DFT results

Formula  System  Functional  Result
first intermediate along the pathway for aqueous Si–N cleavage by H$_{3}$PO$_{4}$ in SiBN modeled as the SiF$_{3}$-NHBH$_{2}$ cluster  3 further explicit waters, etchant at 1 mol/L, associative path; at this point: adduct  B3LYP-D4/C-PCM  Si–N(leaving group) distance 1.738 Å; new Si–O bond length 1.828 Å; ∠(new ligand–central atom–leaving group) 88 deg
TS1 of aqueous Si-N scission by H$_{2}$F$_{3}$⁻ (silicon nitride modeled as the cluster Si(NHSiH$_{3}$)F$_{2}$-NHSiH$_{3}$)  3 further explicit waters, etchant at 1 mol/L, associative path; at this point: Si-F forms and H transfer  B3LYP-D4/C-PCM  Si–N(leaving group) distance 1.705 Å; imaginary frequency magnitude 87 cm⁻¹; length of the forming Si–F bond 2.783 Å; angle between the incoming and leaving groups at the reaction center 79 deg
the first transition state in the aqueous cleavage of the Si-N bond of Si(OH)3-NHSiH3 (a cluster model of silicon nitride) by HF2⁻  2 further explicit waters, etchant at 1 mol/L, associative path; at this point: Si-F forms  B3LYP-D4/C-PCM  Si–N(leaving group) distance 1.711 Å; imaginary frequency magnitude 118 cm⁻¹; length of the forming Si–F bond 2.222 Å; angle between the incoming and leaving groups at the reaction center 81 deg
TS1 of aqueous Si-N bond scission by acid hydrolysis with H$_{3}$O⁺ in the SiN cluster model Si(NH$_{2}$)$_{2}$(OH)-NHSiH$_{3}$  4 further explicit waters, etchant at 1 mol/L, associative path; at this point: Si-O forms  B3LYP-D4/C-PCM  Si–N(leaving group) distance 1.705 Å; imaginary frequency magnitude 139 cm⁻¹; length of the forming Si–O bond 2.388 Å; angle between the incoming and leaving groups at the reaction center 84 deg
the second transition state in the aqueous cleavage of the Si-N bond of SiF3-NHSiH3 (a cluster model of silicon nitride) by acid hydrolysis with H3O⁺  1 further explicit water, etchant at 1 mol/L, associative path; at this point: H transfer  B3LYP-D4/C-PCM  Si–N(leaving group) distance 1.878 Å; imaginary frequency magnitude 156 cm⁻¹
third saddle point along the aqueous F⁻-mediated Si-N bond breaking of SiF$_{3}$-NHSi(NH$_{2}$)$_{3}$ (cluster model for silicon nitride)  3 further explicit waters, etchant at 1 mol/L, associative path; at this point: H transfer  B3LYP-D4/C-PCM  Si–N(leaving group) distance 1.807 Å; imaginary frequency magnitude 678 cm⁻¹
second transition state for Si-N bond cleavage in the silicon nitride cluster model Si(NH$_{2}$)$_{3}$-NH$_{2}$ by H$_{3}$PO$_{4}$ in water  4 further explicit waters, etchant at 1 mol/L, associative path; at this point: 3 H transfers  B3LYP-D4/C-PCM  Si–N(leaving group) distance 1.718 Å; imaginary frequency magnitude 330 cm⁻¹
second intermediate (INT2) in Si-N bond cleavage by H$_{2}$PO$_{4}$⁻(aq) in silicon nitride represented by the cluster Si(NHSiH$_{3}$)(NH$_{2}$)$_{2}$-NHSiH$_{3}$  3 further explicit waters, etchant at 1 mol/L, associative path; at this point: adduct  B3LYP-D4/C-PCM  Si–N(leaving group) distance 1.742 Å; new Si–O bond length 1.657 Å; ∠(new ligand–central atom–leaving group) 109 deg
fourth intermediate in the aqueous cleavage of the Si-N bond of Si(NH2)2(OH)-NHSiH3 (a cluster model of silicon nitride) by H3PO4  6 further explicit waters, etchant at 1 mol/L, associative path; at this point: adduct  B3LYP-D4/C-PCM  Si–N(leaving group) distance 1.822 Å
the fourth transition state in the aqueous cleavage of the Si-N bond of Si(NHSiH3)(NH2)2-NHSiH3 (a cluster model of silicon nitride) by HF with H3PO4  3 further explicit waters, etchant at 1 mol/L, its parts already together, associative path; at this point: Si-N breaks  B3LYP-D4/C-PCM  Si–N(leaving group) distance 2.755 Å; imaginary frequency magnitude 95 cm⁻¹
third intermediate in the aqueous cleavage of the Si-N bond of SiF2-NH in the ring SiF2NH(SiH2NH)3 (a cluster model of silicon nitride) by HF2⁻  3 further explicit waters, etchant at 1 mol/L, associative path; at this point: adduct  B3LYP-D4/C-PCM  Si–N(leaving group) distance 1.832 Å
second transition state for Si-N bond cleavage in the silicon nitride cluster model Si(NH$_{2}$)$_{2}$(OH)-NHSiH$_{3}$ by HF in water  no further explicit waters, etchant at 1 mol/L, associative path; at this point: H transfer  B3LYP-D4/C-PCM  Si–N(leaving group) distance 1.974 Å; imaginary frequency magnitude 1515 cm⁻¹
first transition state in the aqueous cleavage of the Si-N bond of Si(OSi(OH)3)(OH)2-NHSiH3 (a cluster model of nitride with silica on it) by H2F3⁻  3 further explicit waters, etchant at 1 mol/L, associative path; at this point: Si-F forms  B3LYP-D4/C-PCM  Si–N(leaving group) distance 1.844 Å; imaginary frequency magnitude 136 cm⁻¹; length of the forming Si–F bond 2.465 Å; angle between the incoming and leaving groups at the reaction center 171 deg
transition state of the gas-phase reaction Hf(N(CH3)2)3Cp + Si(NH2)4 → Hf(N(CH3)2)2(NH2)Cp + Si(NH2)3(N(CH3)2)  singlet path, step 1 of 2; second reactant: a molecular model of an amino group; surface modeled: silicon nitride  ωB97X-D3(BJ)  r_Si–N (bond formed during the reaction) 3.23 Å; MBO of the Si–N bond that forms in the reaction 0.00
reaction of SiCl(CH$_{3}$)$_{2}$(NH$_{2}$) with NH$_{3}$ to form SiCl(CH$_{3}$)(NH$_{2}$)$_{2}$ and CH$_{4}$ in the gas phase  -  ωB97X-D3(BJ)  length of the newly formed Si–N bond in the first product 1.70 Å; Mayer bond order of the new Si-N bond in the first product 1.24; first product's Hirshfeld charge on silicon 0.43 e; d(H–C) of the new bond in the second product 1.10 Å; H–C Mayer bond order in the second product (new bond) 1.00
TS3 for Si–N cleavage in SiF$_{3}$-N(SiH$_{3}$)$_{2}$ (Si3N4 cluster model) by HF$_{2}$⁻ in water  no further explicit waters, etchant at 1 mol/L, associative path; at this point: Si-N breaks  B3LYP-D4/C-PCM  Si–N(leaving group) distance 3.257 Å; imaginary frequency magnitude 54 cm⁻¹
the transition state of the gas-phase ligand exchange Hf(N(CH3)2)4 + Si2H6 → HfH(N(CH3)2)3 + CH3N(CH3)SiH2SiH3  singlet path  ωB97X-D3(BJ)  length of the forming Si–N bond 1.97 Å; BO_Mayer(Si–N) of the forming bond 0.65
second transition state in the aqueous acid hydrolysis of the Si-N bond of SiF$_{3}$-NHSi(CH$_{3}$)$_{3}$ (a cluster model of SiCN) by H$_{3}$O⁺  3 further explicit waters, etchant at 1 mol/L, associative path; at this point: H transfer  B3LYP-D4/C-PCM  Si–N(leaving group) distance 1.758 Å; imaginary frequency magnitude 898 cm⁻¹
the second transition state in the aqueous cleavage of the Si-N bond of Si(OH)3-NHSiH3 (a cluster model of silicon nitride) by H3PO4  no further explicit waters, etchant at 1 mol/L, associative path; at this point: Si-N breaks  B3LYP-D4/C-PCM  Si–N(leaving group) distance 2.792 Å; imaginary frequency magnitude 94 cm⁻¹
TS1 of aqueous Si-N scission by HF$_{2}$⁻ (silicon nitride modeled as the cluster Si(NH$_{2}$)$_{3}$-NH$_{2}$)  no further explicit waters, etchant at 1 mol/L, associative path; at this point: Si-F forms  B3LYP-D4/C-PCM  Si–N(leaving group) distance 1.736 Å; imaginary frequency magnitude 176 cm⁻¹; length of the forming Si–F bond 2.419 Å; angle between the incoming and leaving groups at the reaction center 178 deg
second transition state in the aqueous cleavage of the Si-N bond of Si(NH2)2(OH)-NH2 (a cluster model of silicon nitride) by F⁻ with NH4⁺  3 further explicit waters, etchant at 1 mol/L, its parts already together, associative path; at this point: Si-N breaks  B3LYP-D4/C-PCM  Si–N(leaving group) distance 3.021 Å; imaginary frequency magnitude 55 cm⁻¹
SiF$_{3}$-NHSi(NH$_{2}$)$_{3}$ in an aqueous medium  starting structure, before any attack on the bond at the dash  B3LYP-D4/C-PCM  Si–N(leaving group) distance 1.663 Å
intermediate in the aqueous cleavage of the Si-N bond of Si(SiH3)3-NHSiH3 (a cluster model of silicon-rich nitride) by HF with H3O⁺  3 further explicit waters, etchant at 1 mol/L, its parts already together, associative path; at this point: adduct  B3LYP-D4/C-PCM  Si–N(leaving group) distance 2.190 Å; new Si–F bond length 1.844 Å; ∠(new ligand–central atom–leaving group) 180 deg
transition state of the gas-phase silylation Ti(N(CH3)2)2Cl2 + Si2H6 → Ti(N(CH3)2)(SiH3)Cl2 + SiH3N(CH3)2  on the singlet potential energy surface  ωB97X-D3(BJ)  length of the forming Si–N bond 1.93 Å; BO_Mayer(Si–N) of the forming bond 0.63
second transition state for Si–N bond cleavage in the SiCN cluster model Si(OH)$_{3}$-NHSi(CH$_{3}$)$_{3}$ by HF and H$_{3}$O⁺ in aqueous solution  3 further explicit waters, etchant at 1 mol/L, its parts already together, associative path; at this point: Si-N breaks  B3LYP-D4/C-PCM  Si–N(leaving group) distance 2.769 Å; imaginary frequency magnitude 87 cm⁻¹
gas-phase ligand exchange SiH3N(CH3)2 + Si(CH3)3(N(CH3)2) → SiH2(N(CH3)2)2 + SiH(CH3)3  -  ωB97X-D3(BJ)  length of the newly formed Si–N bond in the first product 1.71 Å; Mayer bond order of the new Si-N bond in the first product 1.12; first product's Hirshfeld charge on silicon 0.38 e; d(Si–H) of the new bond in the second product 1.49 Å; Si–H Mayer bond order in the second product (new bond) 0.94; Hirshfeld charge at the Si center of the second product 0.36 e
the second transition state in the aqueous cleavage of the Si-N bond of Si(NH2)2(OH)-NH2 (a cluster model of silicon nitride) by acid hydrolysis with H3O⁺  3 further explicit waters, etchant at 1 mol/L, associative path; at this point: H transfer  B3LYP-D4/C-PCM  Si–N(leaving group) distance 2.000 Å; imaginary frequency magnitude 295 cm⁻¹
first intermediate, Si-N hydrolysis of SiF$_{3}$-N(SiH$_{3}$)$_{2}$ (silicon nitride cluster) by H₂O, aq.  6 further explicit waters, in pure water, associative path; at this point: adduct  B3LYP-D4/C-PCM  Si–N(leaving group) distance 1.739 Å; new Si–O bond length 1.715 Å; ∠(new ligand–central atom–leaving group) 123 deg
reactant complex of the gas-phase reaction Mo(N(CH3)2)4 + cyclo[OSiH2OSiH2] → Mo(OSiH2OSiH2N(CH3)2)(N(CH3)2)3  singlet; second reactant: a molecular model of a siloxane ring of two Si; surface modeled: silica  ωB97X-V  r_Si–N (bond formed during the reaction) 1.92 Å; MBO of the Si–N bond that forms in the reaction 0.62
fourth intermediate in the aqueous cleavage of the Si-N bond of Si(NHSiH3)(NH2)2-NH2 (a cluster model of silicon nitride) by HF with HCl  3 further explicit waters, etchant at 1 mol/L, its parts already together, associative path; at this point: adduct  B3LYP-D4/C-PCM  Si–N(leaving group) distance 1.994 Å; new Si–O bond length 1.665 Å; ∠(new ligand–central atom–leaving group) 91 deg